[r2SCAN] Cu2Hf2GeSiAs2 (space group P-4m2): volume per atom = 16.1 Å3/atom
[r2SCAN] Gd5In3O (space group I4/mcm): mean Bader charge on gadolinium atoms = 1.38 e, mean Bader charge on indium atoms = -1.83 e, mean Bader charge on oxygen atoms = -1.42 e